Simulation summary

[r2SCAN with the coupling to phonons] In5PtTb (#123): r2SCAN Sommerfeld coefficient = 8.40 mJ/(mol K²)
[r2SCAN with the coupling to phonons] Ir3Si2 (P-3m1): r2SCAN Sommerfeld coefficient = 2.67 mJ/(mol K²)